Q: What does PBEsol give for Zn2HfSnO6 [R3] (uniaxial [11-20] strain of +1%)?
A: The total energy per atom referenced to zero strain is 0.735 meV per atom and the uniaxial normal stress (compression negative) is 2.222 GPa.

Task: estimate the PBE+D3(BJ) result for a 2D sheet of BiSbI6.
Answer: IP 6.19 eV

Task: estimate the rev-vdW-DF2 result for Pb2Si4C5Ge [P3m1].
Answer: formation enthalpy 0.35 eV/atom

Task: estimate the LDA result for ordered Mg0.75Zn0.25Se [P3m1].
Answer: CBM effective mass 0.15 m0

Q: What does MACE-MPA-0 (machine-learned potential) give for Fe2Co2PdNi3 [Pmm2]?
A: The Hill shear modulus is 89.24 GPa and the Young's modulus (Voigt–Reuss–Hill average) is 230.7 GPa.

Task: estimate the PBE+D3(BJ) result for AlBiO4 [P3221] (on the lattice of AlSbO4) (remark: doubtful).
Answer: harmonic average of the effective mass of holes over crystal directions 5.081 m0

Q: What does revPBE give for ordered Sc0.5In0.5N [P-4m2]?
A: The formation enthalpy is -0.81 eV/atom.

Task: estimate the PET-OMat-S (machine-learned potential) result for NaZn2Mg2 [I4/mmm] (remark: doubtful: it relaxed to a cell whose proportions differ from the given one's by over 8%; without LO-TO splitting).
Answer: ω_max(Γ) 223 cm⁻¹

Task: estimate the PBEsol result for HfNb2CN2 [Imm2] (-1.2% uniaxial strain along [010]).
Answer: a-axis length 3.139 Å, unit-cell edge length b 4.349 Å, unit-cell edge length c 9.612 Å, density ρ 10.23 g/cm^3, average nearest-neighbor distance 2.177 Å and min. C–1NN distance 2.177 Å

Task: estimate the rev-vdW-DF2 result for a sheet of GeSb2Se4 (-1% biaxial strain in its plane) (remark: doubtful).
Answer: electron affinity χ 5.56 eV

Task: estimate the PBE result for MnFePtNi9 [P4mm] (under biaxial strain of +2% in the (110) plane).
Answer: calculated VBM–CBM gap 0.00 eV

Task: estimate the PET-MAD-S 1.6+D3(BJ) (machine-learned potential) result for β-bismuth(I) iodide (under biaxial strain of +1.5% in the (001) plane).
Answer: total energy per atom referenced to zero strain 1.685 meV per atom and average in-plane stress (tensile positive) 0.445 GPa

Q: What does MACE-MPA-0+D3(BJ) (machine-learned potential) give for Cu8O3S [P-42m] (uniaxial [110] strain of -1%)?
A: The average volume per atom is 14.0 Å^3/atom.

Task: estimate the PBEsol result for low kalsilite (KAlSiO4) (under biaxial strain of +1% in the (0001) plane).
Answer: total (electronic + ionic) dielectric constant 7.4

Task: estimate the r2SCAN result for SeMoO6 [P4/mmm].
Answer: density of states within about 0.2 eV of the Fermi energy 0.467 states/eV per atom

Q: What does rigid-ion Morse (force field) give for Ba2ZrSnO6 [P4/mmm] (+2.4% biaxial strain in the (110) plane, other dimensions held)?
A: The total energy per atom referenced to zero strain is 19.16 meV per atom and the average in-plane stress (tensile positive) is 8.274 GPa.

Task: estimate the LDA result for Pb3C2Ge [P3m1].
Answer: density of states within about 0.2 eV of the Fermi energy 0.220 states/eV per atom

Q: What does PET-MAD-S 1.6 (machine-learned potential) give for molybdenum monoboride [I4_1/amd] (uniaxial [100] strain of +1%)?
A: The total energy per atom referenced to zero strain is 1.157 meV per atom and the uniaxial normal stress (compression negative) is 3.605 GPa.

Task: estimate the r2SCAN result for Te6O11Br2 [Cmcm] (+4.5% shear deformation between [001] and [010]).
Answer: calculated VBM–CBM gap 3.02 eV

Task: estimate the PBE result for CsBa2PCl2 [P-6m2].
Answer: calculated direct gap Eg,dir 1.265 eV

Q: What does PBE+D3 give for In3GaP4 [P-4m2] (+1.6% biaxial strain in the (001) plane, other dimensions held)?
A: The total energy per atom referenced to zero strain is 5.067 meV per atom and the average in-plane stress (tensile positive) is 2.224 GPa.

Q: What does LAK give for cubic CsPbBr3 [Pm-3m]?
A: The calculated VBM–CBM gap is 2.40 eV.

Q: What does PET-OMat-S (machine-learned potential) give for B2 CoGa [Pm-3m]?
A: The bulk modulus is 171 GPa.

Q: What does PBEsol give for CoCuAl2 [P4/mmm] (at 6 GPa)?
A: The calculated VBM–CBM gap is 0.00 eV.